{"compound": "MgSe₂Zr", "space_group": "P6₃/mmc", "method": "MS1", "hole mass (harmonic mean over directions) [m_e]": 0.355}
{"compound": "As₂BeGe₂MgP₂", "space_group": "C2", "method": "PBEsol+D3", "hole mass (harmonic mean over directions) [m_e]": 0.229, "energy of mixing from MgBeGe2P4 and MgBeGe2As4 in the I-4 structure [meV/atom]": 3.365}
{"compound": "BaCaO₆SrW", "space_group": "I4̄", "method": "r²SCAN", "remark": "doubtful", "hole mass (harmonic mean over directions) [m_e]": 3.669}
{"compound": "PbCd3SeTe3", "space_group": "Pmm2", "method": "r2SCAN+rVV10", "remark": "doubtful", "hole mass (harmonic mean over directions) [m_e]": 0.905}
{"compound": "B₂HfO₆Sr", "space_group": "R3̄c", "method": "AM05", "remark": "doubtful", "hole mass (harmonic mean over directions) [m_e]": 2.270}
{"compound": "Ac₂Cs₂S₃Se", "space_group": "Pm", "method": "r²SCAN", "remark": "doubtful", "hole mass (harmonic mean over directions) [m_e]": 0.834}
{"compound": "Be₂Cd₃Te₆Zn", "space_group": "P1", "method": "HSE06", "hole mass (harmonic mean over directions) [m_e]": 0.272, "energy of mixing from BeCd2Te3 and BeZn2Te3 in the Cc structure [meV/atom]": 4.102}
{"compound": "BaGe₂O₅", "space_group": "C2/c", "method": "PBEsol", "hole mass (harmonic mean over directions) [m_e]": 3.086}
{"compound": "O₈Sc₃Y", "space_group": "Cm", "method": "PBEsol", "remark": "doubtful", "hole mass (harmonic mean over directions) [m_e]": 1.914}
{"compound": "AlO₆Pb₂Ta", "space_group": "Fm3̄m", "method": "LDA", "hole mass (harmonic mean over directions) [m_e]": 0.431}
{"compound": "AlO₃Sc", "space_group": "R3̄c", "method": "LDA", "hole mass (harmonic mean over directions) [m_e]": 0.923}
{"compound": "HgS₂Zr", "space_group": "R3̄m", "method": "r²SCAN", "hole mass (harmonic mean over directions) [m_e]": 0.942}
{"compound": "AlGaSSe₂", "space_group": "Cc", "method": "PBEsol", "hole mass (harmonic mean over directions) [m_e]": 0.434, "shear modulus (Hill average) [GPa]": 11.87, "Young's modulus (Hill average) [GPa]": 31.12, "highest zone-centre vibration of the computed cell [cm⁻¹]": 476.6, "energy of mixing from Ga2SSe2 and Al2SSe2 in the I41md structure [meV/atom]": 2.650, "Poisson's ratio (Hill average)": 0.311}
{"compound": "As₃Be₂PSn₂", "space_group": "C2", "method": "rMS-RPBEl", "hole mass (harmonic mean over directions) [m_e]": 0.182}
{"compound": "AlIn3SnO8", "space_group": "Cm", "method": "r²SCAN", "remark": "doubtful", "hole mass (harmonic mean over directions) [m_e]": 2.161}
{"compound": "CuLaO₂", "space_group": "Pmma", "method": "vdW-DF2", "hole mass (harmonic mean over directions) [m_e]": 1.297}